r²SCAN and r²SCAN+rVV10 run on Ca2MgSb2 (Cmc21) finished: refractive indices for light polarised (along a) = 3.048, refractive indices for light polarised (along b) = 3.060, refractive indices for light polarised (along c) = 3.009